Computed values

Crystal  Space group  System  Theory  Remark  Mean Fermi velocity [10⁵ m/s]
PtTe2  P-3m1  -2% biaxial strain in the (10-10) plane  rev-vdW-DF2  doubtful  5.204